First-principles data

## alpha-As2Te3 (space group C2/m), P on Te's site, on the 4i site with 3 As neighbours at a mean 2.80 Å
HSE06 results
nearest-neighbour P–As distance, charge state -1: 2.37 Å
P displacement from the ideal lattice site, charge state -1: 0.27 Å